DFT results

Compound; Symmetry; Theory; Formation energy [eV/atom]
Fr3UCl6; P21/c, monoclinic; r²SCAN+U; -2.25
CuZnCl4; P-1, triclinic; r²SCAN+rVV10; -1.09
CsCdCo2Br8; R-3, rhombohedral; r²SCAN+U+rVV10; -0.87
Ti2Zn2C; R-3m, rhombohedral; DFT-r2SCAN; -0.47
C12H11ClN4O2Pd; C2/m, monoclinic; r²SCAN+rVV10; -0.08
Na2Ni(AsO4)(CO3); P21/m; r²SCAN+U; -1.61
Na3LiZnTeO6; C2, monoclinic; DFT-r2SCAN; -1.75
Cu2InSnSe4; I-42m, tetragonal; r²SCAN+rVV10; -0.37
ZnCo4O8; C2/m; r²SCAN+U; -1.09
Mn3CrSe8; R-3m; r²SCAN+rVV10; -0.69
W3CrB4; Imm2, orthorhombic; DFT-r2SCAN; -0.40
FrAuNpSe3; Cmcm, orthorhombic; r²SCAN+rVV10; -1.28
ZrZn8; I4/mmm, tetragonal; DFT-r2SCAN; -0.11
Fr3PdF5; P4/mbm, tetragonal; DFT-r2SCAN; -2.43
Sc5BiSb4; Immm, orthorhombic; r²SCAN+rVV10; -1.07
Zr2Mo3Co; P63/mmc; DFT-r2SCAN; -0.10
La2FeIr4Ge3; P-4m2, tetragonal; DFT-r2SCAN; -0.78
C13H14BrNO; P-1, triclinic; r²SCAN+rVV10; -0.12
Hf2Zr3TaN6; C2/m, monoclinic; DFT-r2SCAN; -1.77
Mg6ZnGa; Amm2, orthorhombic; DFT-r2SCAN; -0.02
Cs2TlAsBr6; Fm-3m, cubic; r²SCAN+rVV10; -1.23
Sc4Al3Sn; Pmm2, orthorhombic; DFT-r2SCAN; -0.46
Ba2UTiTe7; Pnma, orthorhombic; r²SCAN+rVV10; -1.29
Hf2Fe7; C2/m, monoclinic; DFT-r2SCAN; -0.14